formula  symmetry  system  method  result
3C-SiC  -  ruthenium-on-silicon substitution, 3C polytype, charge +1, spin 1/2, about D2d symmetry, nucleus: C with 4 Si at 1.88 to 1.89 Å, 3.63 Å from the atom with the most spin, mean of 4 alike  DD-PBE0 on HSE06 geometries  isotropic ¹³C hyperfine coupling constant 2.33 MHz; dipolar ¹³C hyperfine coupling constant T (A∥ = a_iso + 2T) 0.93 MHz; ∫(ρ↑ − ρ↓) dV over the atom's Voronoi cell 0.005 electrons
cubic C  Fd-3m  substitutional magnesium atom neighboring a substitutional aluminum atom, charge 0, spin 1/2, about Cs symmetry, nucleus: C with 3 C at 1.50 to 1.53 Å and 1 Al at 1.93 Å, with the most spin, mean of 2 alike  HSE06  isotropic ¹³C hyperfine coupling constant 69.0 MHz; dipolar ¹³C hyperfine coupling constant T (A∥ = a_iso + 2T) 28.8 MHz; ∫(ρ↑ − ρ↓) dV over the atom's Voronoi cell 0.243 electrons; site-projected net spin of s character (PAW sphere) 0.015 electrons; integrated p spin density inside the atomic PAW sphere 0.155 electrons